crystal; space group; system; method; remark; result; measured
Ni2PdSb4; No. 12; -; PBE; -; density of states within about 0.2 eV of the Fermi level 0.519 states/eV per atom; -
GeSi5P8; No. 6; -; PET-OMat-S (machine-learned potential); -; volume 21 Å³/atom; -
CdZn2S2Se; No. 44; neutral cadmium on the zinc site (Cd_{Zn}) (next to 4 S), cell size N_atoms = 30; HSE06@PBE; -; "calculated widest gap near the Fermi level 2.237 eV; calculated gap between filled and empty levels 2.237 eV"; -
FeNiB2; Pmn21; (010) surface, 10.4 Å film; PBE; doubtful; density of states within about 0.2 eV of the Fermi level 0.770 states/eV per atom; -
GeSi2N4; No. 9; neutral germanium on the silicon site (Ge_{Si}) (site 1 of 2), cell size N_atoms = 28; HSE06@PBE; -; "calculated widest gap near the Fermi level 4.620 eV; calculated gap between filled and empty levels 4.620 eV"; -
cubic perovskite BaRuO3; -; -; PBE; -; "density of states within about 0.4 eV of the Fermi level 0.631 states/eV per atom; spin polarisation near the Fermi level -0.61 %; largest spin moment on one atom 0.949 μB"; -
GaBSb2; R3m; Ge substituting for Ga, 14.3% Ge; PBE; -; "lattice constant a 4.046 Å; lattice constant c 20.36 Å; mean distance from the doped site to its 4 nearest neighbours 2.644 Å; change in volume per atom 0.481 %"; -
TaSe2; No. 194; substitutional bismuth on the tantalum site (Bi_{Ta}), 1-in-8 replacement; PBE+D3(BJ); doubtful; density of states within about 0.4 eV of the Fermi level 0.564 states/eV per atom; -
stibnite Sb2S3; No. 62; 2D slab, 1L nanosheet; r2SCAN+rVV10; -; electron affinity 4.1 eV; -
Si6Ge3CSn2; Cm; -; PBE; -; volume 22 Å³/atom; -
TiAl; -; slab cut parallel to the (110) plane, t_film ≈ 8 Å, surface ∥ parent {100}_cubic; r2SCAN; -; density of states within about 0.2 eV of the Fermi level 1.040 states/eV per atom; -
SrFe2O3(100) surface; No. 65; 7.7 Å thick film; revPBE; -; work function 2.5 eV; -
InGaAl2O6; No. 8; neutral oxygen monovacancy (V_{O}) (next to 3 Al), cell size N_atoms = 30; PBE; -; calculated gap between filled and empty levels 1.439 eV; -
TiTaCN; No. 160; substitutional phosphorus on the nitrogen site (P_{N}), 14.3% P substitution; r2SCAN; -; "lattice constant a 3.123 Å; lattice constant c 15.41 Å; mean distance from the doped site to its 6 nearest neighbours 2.372 Å; change in volume per atom 3.810 %"; -
InGa3Al3P7; No. 8; -; PET-MAD-S 1.6+D3(BJ) (machine-learned potential); -; "shear modulus (Hill average) 45.79 GPa; Young's modulus (Hill average) 115.3 GPa; Poisson's ratio (Hill average) 0.259; Vickers hardness (empirical estimate) 6.914 GPa"; -
NaCl-type AgCl(110) surface; -; 3.8 Å thick film; HSE06; -; calculated smallest direct gap 3.216 eV; bulk AgCl (Fm-3m): smallest direct gap 5.15 eV
tetradymite-type Sb2SeTe2; No. 166; 2D slab, 1L nanosheet; r2SCAN+D3(BJ); -; ionization energy 5.0 eV; -
P; -; Zn substituting for P in a sheet, 1 in 32; r2SCAN; -; "lattice constant a 3.290 Å; height between the outermost atoms 1.664 Å; mean distance from the doped site to its 3 nearest neighbours 2.261 Å; change in area per atom 1.385 %"; -
SnSiO4; No. 65; -; LDA; -; "lattice constant a 6.231 Å; lattice constant b 6.385 Å; lattice constant c 2.941 Å; density 5.984 g/cm³; mean distance to the nearest neighbour 1.827 Å; shortest distance between two atoms 1.748 Å"; -
TiInO3; No. 161; -; MACE-MPA-0 (machine-learned potential); -; elastic Debye temperature 429.6 K; -
Ca2MnFeSi2; No. 115; -; PBE; -; "density of states within about 0.4 eV of the Fermi level 0.657 states/eV per atom; spin polarisation near the Fermi level -22.03 %; largest spin moment on one atom 2.201 μB"; -
Li3Al2(0001) surface; No. 166; 9.4 Å thick film; PBE+D3(BJ); -; density of states within about 0.2 eV of the Fermi level 0.447 states/eV per atom; -
WAlN2; P3m1; (11-20) surface, 5.9 Å film; r2SCAN; doubtful: it includes the strain energy of another functional's geometry; surface energy 1.4 J/m2; -
GeSi5N8; No. 82; substitutional oxygen on the nitrogen site (O_{N}) (next to 1 Ge and 2 Si), 1-in-16 replacement; PBEsol; -; "lattice constant a 6.513 Å; lattice constant c 6.626 Å; mean distance from the doped site to its 3 nearest neighbours 1.884 Å; change in volume per atom 1.605 %"; -